Simulation summary

* Y3C2 (R-3m), -1.6% biaxial strain in the (11-20) plane: SevenNet-0 (machine-learned potential) strain energy E_s 4.336 meV per atom, mean in-plane normal stress in the tension-positive convention -2.117 GPa